Calculated properties

hcp Ni (space group P63/mmc), under biaxial strain of -1.6% in the (11-20) plane | DFT (PBEsol) (remark: without LO-TO splitting) | top optical phonon 324 cm⁻¹
trigonal VMoN2 (space group P-3m1), under biaxial strain of +3% in the (0001) plane | DFT (PBEsol) (remark: without LO-TO splitting) | top optical phonon 606 cm⁻¹